First-principles data

Q: What does r2SCAN+rVV10 give for a single Ag adatom on Cu(100) under 3% of biaxial compression?
A: The shortest distance to an Cu atom at the most stable adsorption site is 2.58 Å, the Δz from the clean surface's topmost atom, at the most stable binding site is 1.93 Å, the net atomic charge from Bader analysis at the most stable site is -0.04 e and the magnitude of the Hirshfeld atomic spin population N↑ − N↓ of the adatom at the minimum-energy site is 0.00 μB.